DFT results

Crystal; Space group; Case; Method; Remark; Mean atomic volume [Å³ per atom]
CuCo4; I4/m; -; DFT-PBEsol; -; 10.5
intermetallic Hf3IrPdIn3; No. 174; (11-20) plane strained biaxially by +1%; PET-OMat-S (machine-learned potential); -; 20.5
intermetallic Fe3PdNi12; No. 123; -; HISS; doubtful: the cell isn't fully relaxed; 11.8
zirconium germanide (Zr5Ge3); No. 193; -; DFT-r2SCAN; -; 19.8
Cu2As2O2SSe; No. 99; -; DFT (LDA); -; 13.7
infinite-layer SrCuO2; -; under uniaxial strain of +1.5% in the [001] direction; rMS-RPBEl; -; 13.9
ordered W0.5Mo0.5Se2; No. 187; ordered, space group P-6m2, 0% unlike pairs; rev-vdW-DF2; -; 20.6
barium europium titanium oxide (Ba3EuTi4O10); No. 139; -; MACE-MPA-0 (machine-learned potential); -; 14.8
Co8Li3ZnGe4; I4/mmm; -; MACE-MPA-0 (machine-learned potential); -; 11.6
intermetallic Fe9Co2Mn; No. 123; -; MEAM (force field); -; 11.7
intermetallic MgSc2Fe; No. 123; -; SevenNet-0 (machine-learned potential); -; 19.7
barium magnesium tin oxide (BaMgSn2O6); No. 146; -; MACE-MPA-0 (machine-learned potential); -; 13.7